DFT results

[HSE06 hybrid DFT] NbAlC (space group P4/nmm), (110) surface, 11.1 Å film (remark: doubtful: it includes the strain energy of another functional's geometry): surface energy = 1.3 J/m²
[DFT (PBEsol)] Cu2 Ni2 Ru1(11-20) (space group R-3m), film 7.7 angstroms in thickness: surface energy = 2.5 J/m²
[r2SCAN meta-GGA] Ni1 O3 Si1(0 0 1) (space group C2/c), film 9.7 angstroms in thickness (remark: doubtful: the cells may differ in a second way, such as a distortion that only some of them made, so their differences needn't come from the stated change): surface energy = 1.3 J/m²
[DFT (PBEsol)] Ag3 F2 S1(0 1 0) (space group Immm), film 9.8 angstroms in thickness: surface energy = 0.4 J/m²
[HSE06 hybrid DFT] Cu2 Ta1 Zn3(1 1 0) (space group P4/mmm), film 6.0 angstroms in thickness (remark: doubtful: it includes the strain energy of another functional's geometry): surface energy = 1.7 J/m²
[PET-OMAD-S (machine-learned potential)] Nb1 Ta1 Ti1(1 0 0) (space group I4mm), film 6.5 angstroms in thickness (remark: doubtful: the cells may differ in a second way, such as a distortion that only some of them made, so their differences needn't come from the stated change): surface energy = 2.2 J/m²
[DFT (PBEsol)] K2 Na2 O4 Th1(0 0 1) (space group C2/m), film 21.3 angstroms in thickness: surface energy = 0.3 J/m²
[PET-MAD-S 1.6 (machine-learned potential)] Pt5 Rh1(1 0 0) (space group Cmmm), film 5.8 angstroms in thickness: surface energy = 2.1 J/m²
[optB88-vdW] As2 Cs4 Zn1(11-20) (space group R-3m), film 12.3 angstroms in thickness (remark: doubtful: it includes the strain energy of another functional's geometry): surface energy = 0.3 J/m²
[r2SCAN meta-GGA] Te1 Ti2(0 0 1) (space group I4/mmm), film 13.1 angstroms in thickness: surface energy = 2.4 J/m²
[DFT (PBEsol)] AuAsO4 (space group I-4), (100) surface, 9.0 Å film: surface energy = 0.3 J/m²
[HSE06 hybrid DFT] C1 Ge2 Mo2 Y2(1 0 0) (space group C2/m), film 13.7 angstroms in thickness (remark: doubtful: it includes the strain energy of another functional's geometry): surface energy = 2.4 J/m²
[r2SCAN+SOC] Ba1 Si1 Sr1(1 0 0) (space group Pnma), film 4.2 angstroms in thickness (remark: doubtful: it includes the strain energy of another functional's geometry): surface energy = 0.5 J/m²
[DFT (PBEsol)] As2 B4 P1 Sb1(11-20) (space group R3m), film 6.8 angstroms in thickness: surface energy = 1.5 J/m²
[DFT-LDA] Co5Se8 (space group F-43m), (001) surface, 14.5 Å film (remark: doubtful: it includes the strain energy of another functional's geometry): surface energy = 0.5 J/m²
[r2SCAN meta-GGA] Ba1 Cu1 Sn1(1 0 0) (space group P4/nmm), film 4.7 angstroms in thickness: surface energy = 0.6 J/m²